P₄Si₃ [I4̄2m], no spin
functional: r²SCAN
K0: 71 GPa

Co₂S₆Ta₉ [P6̄2m]
functional: r²SCAN
atomic volume: 18 Å^3/atom

BaHo2NiO5 [Immm]
functional: HSE06
formation energy per atom: -3.0 eV/atom

FeMnO₄ [Imma]
functional: HSE06
formation energy per atom: -1.3 eV/atom